clean Rh(111) surface, surface Rh atom (bonded to 9 Rh, and to Cl of the adsorbate; 0.1 Å above the adsorbate-free surface's top heavy atom) beside intact adsorbed PCl3, surface concentration Γ = 1.01 nm⁻² by r²SCAN on r²SCAN+rVV10 geometries (remark: at best metastable, as a reacted form is lower) → Bader charge of Rh (ground state) 0.06 e, Bader charge of Rh (with the core hole, counting its charge) -0.06 e
single interstitial Rh atom in a-TeO₂, net charge +3, mean of per-cell minimum-energy sites by DFT-r2SCAN (remark: a learned potential made the glass) → Bader charge of Rh 1.35 e, net spin moment 0.0 μB
TiAlN₂ [I4₁/amd, no. 141], Rh on the N site (RhN), atomically ordered alloy by DFT-r2SCAN → Bader charge of Rh -1.75 e, magnetic moment of Rh 0 μB, relaxation volume 16.0 Å³, shortest Rh-Al distance 2.16 Å, shortest Rh-Ti distance 2.27 Å, shortest Rh-N distance 2.45 Å
an extra Rh atom in amorphous SiO2 with one OH group to six Si, charge 0, mean over cells by DFT-r2SCAN (remark: the glass is a bond-switching model) → Bader charge of Rh (at the start of migration) 0.70 e, net spin moment (at the start of migration) 1 μB, distance from Rh to its nearest atom (at the start of migration) 1.53 Å, strain energy of the glass (at the start of migration) 5.83 eV
HfN [Fm-3m, no. 225], Rh on the Hf site (RhHf) by DFT-r2SCAN → Bader charge of Rh -0.14 e, magnetic moment of Rh 0 μB, relaxation volume 4.1 Å³, shortest Rh-N distance 2.06 Å, shortest Rh-Hf distance 2.54 Å
Ta [Im-3m, no. 229], substitutional Rh dopant (RhTa) by DFT-r2SCAN → Bader charge of Rh -1.48 e, magnetic moment of Rh 0 μB, relaxation volume -5.7 Å³, shortest Rh-Ta distance 2.83 Å